Computed values

- MgBaNH (P4/nmm): DFT-r2SCAN V/N 16.6 Å^3/atom